{"compound": "Ba1 In1 Pd1", "space_group": "P-62m, No. 189", "system": "(10-10)-oriented surface, film thickness 6.7 Å", "method": "r2SCAN+D3(BJ)", "remark": "doubtful", "density of states within about 0.2 eV of the Fermi level [states/eV per atom]": 0.569}
{"compound": "Mg2 S2 Te3 Zn3", "space_group": "R3m, No. 160", "system": "(11-20)-oriented surface, film thickness 8.4 Å", "method": "r2SCAN", "surface energy [J/m2]": 0.3}
{"compound": "Al2 Au1 Ga1 La1", "system": "(100)-oriented film, ~9 Å slab cut parallel to {100} of the tetragonal parent structure, with In occupying the outermost Al sites", "method": "HSE12s", "work function [eV]": 4.1}
{"compound": "Ba2 La1 O6 Ta1", "space_group": "C2/m, No. 12", "system": "arsenic incorporated on the oxygen sublattice (4-fold site), substitution level 1/24", "method": "HSE06", "calculated gap between filled and empty levels [eV]": 1.835, "net spin moment of the cell [μB]": 1, "largest spin moment on one atom [μB]": 0.328}
{"compound": "UNi2In", "space_group": "Fm-3m", "system": "(110) surface, 4.5 Å film", "method": "PBEsol+SOC", "magnetic moment [μB/atom]": 0.5}
{"compound": "Al1 Ba1 Si2 Zn1", "space_group": "I-4m2, No. 119", "system": "(100)-oriented surface, film thickness 4.4 Å", "method": "HSE06", "remark": "doubtful: it includes the strain energy of another functional's geometry", "surface energy [J/m2]": 0.8}
{"compound": "Ag1 Nb1 Rb2 S4", "space_group": "Fddd, No. 70", "method": "PBEsol", "formation energy [eV/atom]": -1.0}
{"compound": "BaGa2Ge2", "space_group": "Cmcm", "system": "(100) surface, 8.8 Å film", "method": "optB88-vdW", "remark": "doubtful: it includes the strain energy of another functional's geometry", "surface energy [J/m2]": 0.7}
{"compound": "SnGe2SiTe8", "space_group": "P-4", "method": "r2SCAN", "remark": "doubtful: it relaxed to a cell whose proportions differ from the given one's by over 8%", "formation energy [eV/atom]": -0.1}
{"compound": "Bi1 F6 Ni1", "space_group": "R-3, No. 148", "method": "r2SCAN+rVV10", "remark": "doubtful", "spin polarisation near the Fermi level [%]": -25.31}
{"compound": "Sc5Pt4Zn", "space_group": "P4/mmm", "method": "AM05", "density of states within about 0.4 eV of the Fermi level [states/eV per atom]": 0.658}
{"compound": "As6 Ga1 In6 Sb1", "space_group": "P1, No. 1", "system": "neutral arsenic self-interstitial, 28-atom host supercell, chemical potentials taken from the elemental phases", "method": "SevenNet-l3i5 (machine-learned potential)", "formation energy [eV]": 2.2}